Calculated properties

A pair made of the N self-interstitial and the N self-interstitial in GaN (q = 0) was studied in r2SCAN (remark: such values missed their lab check, which had only other elements), where its defect-induced change in the 2p binding energy of one gallium atom 2.1 Å from the center of the defect (initial-state model, relative to the perfect crystal) equals 0.19 eV, its defect-induced change in the 2p binding energy of one gallium atom 2.2 Å from the center of the defect (initial-state model, relative to the perfect crystal) equals 0.26 eV, its Ga 2p binding energy shift from the defect-free crystal in the initial-state approximation, for one atom 2.5 Å from the defect centre (lower value of 2 site types at this distance) equals -0.29 eV, its Ga 2p BE shift vs. defect-free bulk in the initial-state approximation (single atom 2.5 Å from the defect centre, higher-valued of 2 environments at this distance) equals 0.23 eV, its Ga 2p binding energy shift from the defect-free crystal in the initial-state approximation, for one atom 2.9 Å from the defect centre (lower value of 2 site types at this distance) equals -0.04 eV and its Ga 2p BE shift vs. defect-free bulk in the initial-state approximation (single atom 2.9 Å from the defect centre, higher-valued of 2 environments at this distance) equals 0.07 eV.
Within r2SCAN, a pair made of a substitutional S impurity at the O site and an O vacancy in monoclinic Ga2O3 (q = +2, 4-fold and 3-fold coordinated O sites, host O–Ga bond lengths 1.87–2.07 Å and 1.84–1.94 Å, respectively) (remark: such values missed their lab check, which had only other elements) is found to have a defect-induced change in the 2p binding energy of one gallium atom 1.8 Å from the center of the defect (initial-state model, relative to the perfect crystal) of 1.23 eV, a defect-induced change in the 2p binding energy of one gallium atom 2.7 Å from the center of the defect (initial-state model, relative to the perfect crystal) of 0.99 eV, a defect-induced change in the 2p binding energy of one gallium atom 2.8 Å from the center of the defect (initial-state model, relative to the perfect crystal) of 0.78 eV, a Ga 2p binding energy shift from the defect-free crystal in the initial-state approximation, for one atom 2.9 Å from the defect centre (lower value of 2 site types at this distance) of 0.55 eV, a Ga 2p BE shift vs. defect-free bulk in the initial-state approximation (single atom 2.9 Å from the defect centre, higher-valued of 2 environments at this distance) of 0.86 eV and a Ga 2p binding energy shift from the defect-free crystal in the initial-state approximation, for one atom 3.4 Å from the defect centre (lower value of 2 site types at this distance) of 0.88 eV.
Within r2SCAN, interstitial Li in zinc-blende GaAs in F-43m (charge +1) (remark: such values missed their lab check, which had only other elements; one k-point can split like atoms by about 0.3 eV) is found to have a ΔEB(Ga 2p) relative to the perfect crystal (initial state, mean of 6 atoms 2.9 Å from the defect centre) of 0.35 eV.
Within r2SCAN, a substitutional S impurity at the O site in GaInO4Zn in P2/m (row-ordered Ga/Zn, charge state 0, at the O site coordinated to 1 Ga (1.94 Å) and 3 In (2.21–2.23 Å)) (remark: such values missed their lab check, which had only other elements) is found to have a defect-induced change in the 2p binding energy of one gallium atom 2.2 Å from the center of the defect (initial-state model, relative to the perfect crystal) of 0.25 eV and a ΔEB(In 3d) relative to the perfect crystal (initial state, mean of 3 atoms 2.5 Å from the defect centre) of 0.12 eV.